Compound; Symmetry; Case; Method; Remark; Result
Mg2Si2AsP3; C2; -; DD-r²SCANH with spin-orbit coupling; -; calculated band gap 2.1 eV
CuSbAs2; P21/c; -; r²SCAN; -; energy of formation 0.0 eV per atom
Sr2NdRuO6(100) slab; C2/m; against: InP; r²SCAN+rVV10; "from the mean of two faces 0.9 eV apart; the crystal distorts in a learned potential; 4f levels left out"; "semilocal ionisation energy 4.18 eV; semilocal electron affinity 3.00 eV"
CaPd2Au4; I4/mmm; -; r²SCAN; -; "shear modulus 34 GPa; Young's modulus 94 GPa"
Sc3Mo2Si3; P63/mcm; -; r²SCAN; -; net moment 0.0 μB per atom
In3SbTe2 (IST); Immm; (011) slab; RPBE; -; surface energy 0.2 J/m²
AgIn3As2Se2; Fmm2; -; r²SCAN+rVV10; -; calculated least direct gap 0.13 eV
MgZn2Se3; Imm2; -; HSE; -; "calculated least direct gap 2.82 eV; calculated band gap with spin-orbit coupling 2.69 eV"